Computed values

r2SCAN predicts that orthorhombic potassium niobium oxide KNb8O14 in Pbam, orthorhombic has a dNN(Nb–O) of 1.97 Å and a dNN(K–O) of 2.81 Å.
r2SCAN + SOC gives monoclinic C14H10Br2HgN4S2 in C2/c, monoclinic a VB spin splitting of 0.00 meV, a valence-band spin-splitting coefficient α of 0.00 eV Å, a spin splitting ΔCB of 0.00 meV and a spin-splitting parameter α of the conduction band of 0.00 eV Å.
r2SCAN predicts that orthorhombic intermetallic Sr3Au2Zn9 in Immm, orthorhombic has a D(EF) with spin-orbit interaction of 0.34 per eV per atom.
r2SCAN predicts that monoclinic intermetallic Ta6Nb2Au in C2/m, monoclinic has a principal EFG component Vzz at the Nb site of 7.27 ×10²¹ V/m², an asymmetry parameter of the electric field gradient at Nb of 0.40, a magnitude of e²qQ/h at the Nb site of 56.2 MHz and a highest ν_NQR(Nb) of 9.25 MHz.
r2SCAN predicts that Ba2Pt3AgGe4 in P-4m2 has a C11 of 151 GPa, a C12 of 54.5 GPa, a C13 of 75.3 GPa, a C33 of 126 GPa, a C44 of 45.4 GPa and a C66 of 23.2 GPa.
r2SCAN gives orthorhombic intermetallic Cu6Zn5Al in Cmmm, orthorhombic a C44 of 103 GPa, a C55 of 103 GPa and a C66 of 8.3 GPa.
r2SCAN gives tetragonal scandium nickel aluminum germanide Sc2Ni4AlGe3 in P-4m2, tetragonal a formation enthalpy of -0.64 eV per atom.
r2SCAN predicts that ScAg2In4 in P4/mmm has a Re(ε) at 633 nm of -5.6 and an Im(ε) at 633 nm of 25.
r2SCAN+rVV10 shifted to the HSE06 gap gives trigonal potassium mercury scandium chloride KHgScCl6 in P-31c, trigonal an ordinary index no at 589 nm (E ⊥ c) of 1.85 and a refractive index nc at 589 nm of 1.80.
r2SCAN gives tetragonal intermetallic Pd4Au4Bi in I4/mmm, tetragonal (remark: metallic, and in good metals electrons carry most of the heat) a ratio of bulk to shear moduli (K/G) of 5.33, a longitudinal wave velocity of 3.49 km s⁻¹, a vt of 1.35 km s⁻¹, a vm of 1.53 km s⁻¹, a Debye characteristic temperature of 177 K and a κ_min of 0.52 W/m-K.
HSE06 gives KIn2UCl8 in P2/m a computed minimum direct band gap of 1.14 eV.
r2SCAN+rVV10 gives triclinic AsTe in P-1, triclinic a C24 of -0.3 GPa, a C25 of 0.4 GPa, a C26 of -5.0 GPa, a C34 of -1.3 GPa, a C35 of 8.6 GPa and a C36 of 2.9 GPa.